Crystal	Space group	System	Functional	Average U value from linear response theory with r²SCAN [eV]	Mean extended Hubbard parameter V for metal–ligand pairs (r2SCAN, linear response) [eV]
tetragonal ordered Sc3.5In1.5N	No. 139	element: Sc	r²SCAN+U+V	4.26	0.69
Fe2SnS4	Pnma	element: Fe	r²SCAN+U+V	6.10	0.40
MnZr2Se4	C2/m	element: Mn	r²SCAN+U+V	5.45	0.48